DFT results

Q: What does DFT-r2SCAN give for the (0 1 1) face of orthorhombic ordered K₀.₅Na₀.₅BiTi₂O₆ (space group Amm2) (remark: may be polar)?
A: The surface energy per unit area is 1.82 J/m^2.

Q: What does DFT-r2SCAN give for the (2 1 0) face of cubic Hf₄NiRh (space group F4̄3m) (no spin)?
A: The surface energy per unit area is 2.17 J/m^2.